Simulation summary

Formula  Symmetry  Theory  Lightness (L*)  a* (CIELAB colour)  b* (CIELAB color)  CIELAB chroma C*
ZrPt$_6$Zn$_5$  No. 65  DFT-r2SCAN  79  0.00  1  1
Mg$_2$HfPt$_9$  No. 123  DFT-r2SCAN  82  -2  -8  8